Computed values

Li2CsSb in Pmmn, No. 59
functional: r2SCAN+rVV10
B0: 18 GPa

BaIn2Ge2 in P-3m1
functional: r²SCAN
volume: 28.5 Å^3/atom

Ru3Ta in P-6m2, No. 187
functional: r²SCAN
density: 13.73 g/cm³
E_compound − E_competing phases: 311 meV/atom
cohesive energy (E_coh): 6.67 eV per atom
total DOS at the Fermi energy: 0.95 per eV per atom

KGe2V3O9 in P63/mmc, No. 194
functional: r2SCAN+U
B0: 105 GPa